First-principles data

Formula  System  Method  Co off-site displacement Δr [angstrom]
β-silicon carbide  Co incorporated on the Si sublattice, q = +1  r²SCAN  0.00